Formula	Space group	Case	measured	Functional	Remark	Result
kesterite Cu2ZnGeS4	I-4	-	-	HSE	-	volume 18.9 Å³/atom
manganese mononitride (MnN)	C2, monoclinic	-	-	r²SCAN	-	density 6.10 g/cm³; energy above competing phases 22 meV/atom; cohesive energy 4.57 eV/atom; states at Fermi level 0.29 per eV per atom
Rb<sub>2</sub>SrSb<sub>4</sub>O<sub>12</sub>	R-3, rhombohedral	-	-	r²SCAN+rVV10	-	energy of formation -1.96 eV/atom
Ca<sub>2</sub>BiScO<sub>6</sub>	P2<sub>1</sub>/c, monoclinic	-	-	GGA-PBEsol	-	calculated least direct gap 2.26 eV
ordered BaGe<sub>1.5</sub>Si<sub>0.5</sub>	R32, rhombohedral	-	-	r²SCAN+rVV10	-	net moment 0.00 μB/atom
Ca<sub>3</sub>MnN<sub>3</sub>	P6<sub>3</sub>/m, hexagonal	-	-	HSE	-	energy of formation -0.73 eV/atom
InAl3P4	P-43m	(100) surface	-	r²SCAN	-	surface energy 1.29 J/m2
Sn3Te4	R-3m	-	-	r²SCAN+rVV10	-	mean surface energy of the equilibrium shape 0.29 J/m²; share of the equilibrium shape on its main form of face 39 %; flatness of the equilibrium shape 2.18; elongation of the equilibrium shape 1; sphericity of the equilibrium shape 0.83; formation energy of a 5 nm particle -0.170 eV per atom
KBaBiWO6	R3	-	-	r²SCAN	-	energy of formation -2.28 eV/atom
MgTa<sub>5</sub>N<sub>6</sub>(0001)	P6<sub>3</sub>/mmc, hexagonal	-	-	r²SCAN	-	surface energy 2.66 J/m2
copper(I) orthovanadate (Cu<sub>3</sub>VO<sub>4</sub>)	P-43n, cubic	-	-	r²SCAN	-	net moment 0.00 μB/atom
SrCa3Cu4N4	Imm2	-	-	HSE	-	calculated band gap 0.67 eV
CaSi<sub>2</sub>O<sub>5</sub>	P-1, triclinic	-	-	r²SCAN	-	net moment 0.00 μB/atom
Zn4Be3H4Te5	P1	-	-	G0W0 with spin-orbit coupling	-	calculated band gap 2.92 eV
Cs<sub>2</sub>MgCdF<sub>6</sub>	Fm-3m, cubic	-	-	r²SCAN	-	net moment 0.00 μB/atom
BiIn<sub>2</sub>S<sub>4</sub>	Imma, orthorhombic	-	-	r²SCAN+rVV10	-	volume 25.6 Å³/atom
CoGeTeO<sub>6</sub>	P4<sub>2</sub>nm, tetragonal	neutral vacant oxygen site (Va<sub>O</sub>)	-	r²SCAN+U	-	change of the net moment by a vacancy 0.00 μB
GdCuO<sub>3</sub>	R-3c, rhombohedral	-	-	r²SCAN+U+rVV10	-	net moment 0.00 μB/atom
Ba3SnGe3Se	Pnma	-	-	r²SCAN	-	volume 33.5 Å³/atom
ordered Mg<sub>0.25</sub>Cd<sub>0.75</sub>I<sub>2</sub>	P6<sub>3</sub>mc, hexagonal	-	-	HSE06+D3	-	calculated band gap 3.08 eV
C12As4N12BrF31	P1	-	-	HSE06+D3	-	volume 14.0 Å³/atom
KSnP(0001)	P6<sub>3</sub>mc, hexagonal	-	-	r²SCAN+rVV10	may be polar	surface energy 0.54 J/m2
Ba<sub>2</sub>Sr<sub>3</sub>CaSi<sub>2</sub>O<sub>10</sub>	Pmc2<sub>1</sub>, orthorhombic	-	-	HSE	-	volume 14.6 Å³/atom
Al2Si2O7	P21/c	-	Al2Si2O7 (metakaolinite): formation enthalpy = -3341 kJ/mol (298 K)	r²SCAN	-	energy of formation -3.12 eV/atom